Calculated properties

- supported Co_5 cluster on bare m-WO₃(001), lowest form found, unreacted with the surface: r2SCAN+rVV10 (remark: this method missed its lab check; the reference is hcp Co, though this method puts fcc lower) E/atom above the bulk metal 1.27 eV
- Zn2 supported on trimethylsilylated α-cristobalite SiO₂(101) with OSiMe3 and OH surface densities of 2.4 and 2.4 nm⁻², respectively, lowest form found, unreacted with the surface: PBEsol (remark: the same calculation in r2SCAN+rVV10 missed its lab check; may include a change of the surface itself; an atom lies within the surface; a cluster changed between flat and heaped in this method; the flat form isn't level) E/atom above the bulk metal 1.43 eV, binding energy per atom relative to free atoms (positive = bound) 0.15 eV
- Nb_2 adsorbed on bare NiSi(010) in the Pnma setting with b as the shortest cell edge, lowest form found, including any reaction with the surface: RPBE (remark: the same calculation in r2SCAN+rVV10 missed its lab check; it reacts with the surface, and a lower structure may well be missing; the thin slab distorts; the surface is metastable, as it has a lower form) E/atom above the bulk metal 0.25 eV, binding energy per atom relative to free atoms (positive = bound) 6.14 eV
- a 5-atom Pd cluster on monolayer MoTe2, lowest form found, unreacted with the surface: r2SCAN+rVV10 (remark: this method missed its lab check; this method wrongly makes the bulk metal magnetic) E/atom above the bulk metal 1.36 eV
- 2-atom palladium nucleus on the clean TaC(100) surface, lowest form found, unreacted with the surface: RPBE (remark: the same calculation in r2SCAN+rVV10 missed its lab check; this method wrongly makes the bulk metal magnetic) E/atom above the bulk metal 0.25 eV
- 4-atom copper nucleus on the clean IrO₂(110) surface, lowest form found, unreacted with the surface: r2SCAN+rVV10 (remark: this method missed its lab check; the thin slab distorts) E/atom above the bulk metal 0.25 eV, binding energy per atom relative to free atoms (positive = bound) 3.88 eV, energy required to break up into separate 2- and 2-atom clusters on the surface 0.36 eV
- a 2-atom Pd cluster on bare rutile TiO2(110), lowest form found, unreacted with the surface: r2SCAN+rVV10 (remark: this method missed its lab check; this method wrongly makes the bulk metal magnetic; depends on the slab's thickness) E/atom above the bulk metal 2.07 eV
- Pd_5 on bare Si(100)-p(2×2) featuring buckled surface dimers, no passivation, lowest form found, unreacted with the surface: r2SCAN+rVV10 (remark: this method missed its lab check; rests on an intact structure that is metastable against reacting with the surface; this method wrongly makes the bulk metal magnetic; the flat form isn't level) E/atom above the bulk metal -0.10 eV
- Fe_4 supported on β-Si₃N₄ (10-10) with 4.5 NH₂ per nm² and 4.5 NH per nm², lowest form found, unreacted with the surface: rev-vdW-DF2 (remark: the same calculation in r2SCAN+rVV10 missed its lab check; an atom lies within the surface; rests on an intact structure that is metastable against reacting with the surface) E/atom above the bulk metal 2.21 eV, binding energy per atom relative to free atoms (positive = bound) 2.82 eV, energy required to break up into separate 2- and 2-atom clusters on the surface 3.00 eV